Calculated properties

zinc-blende SiC, Be_Si, in its lowest form at each charge
functional: HSE06 hybrid DFT
remark: not checked against measurements
(-/2-) level relative to the valence band maximum: 1.23 eV
pressure coefficient of the (-1/-2) transition level relative to the valence band maximum: -3 meV/GPa
pressure coefficient of the (-1/-2) transition level relative to the conduction band, as depth below the CBM: 0 meV/GPa
measured: SiC (phase not stated): defect level above the valence band = 0.42 eV (for Be, Hall mobility, acceptor, one of two levels of double acceptor, simplified analysis, Hall measurements)

Au in Fm-3m, free-standing 0.73 nm diameter [110] nanowire, 7 atoms per repeat, 300 K, current along the wire
functional: PBEsol on rescaled r²SCAN geometries
remark: not checked against measurements
ballistic conductance: 5.19 G₀
G_ballistic/A: 0.975 ×10¹⁵ S/m²
specific ballistic conductance (G/A) divided by its bulk value: 1.06
electrical conductivity normalized to the bulk value for the same constant relaxation time: 1.11